{"compound": "In2O3 in the Ia-3 structure with 1.56% substitution of In by Ti (4.8×10²⁰ cm⁻³)", "system": "periodic array of neutral dopants, site beside 6 O, at the undoped r2SCAN lattice, site symmetry 2", "method": "r²SCAN", "remark": "not checked against measurements; another form is close in energy, and other methods may prefer it", "linear lattice strain per unit dopant concentration [Å3]": -0.82, "theoretical bandgap variation arising from impurity-induced lattice strain alone [eV]": 0.007}
{"compound": "3C-SiC (F-43m) with Ti on 3.12% of the C sites (1.5×10²¹ cm⁻³)", "system": "periodic array of neutral dopants, at the undoped r2SCAN lattice, site symmetry 3m", "method": "r²SCAN", "remark": "not checked against measurements", "linear lattice strain per unit dopant concentration [Å3]": 4.31, "theoretical bandgap variation arising from impurity-induced lattice strain alone [eV]": 0.013}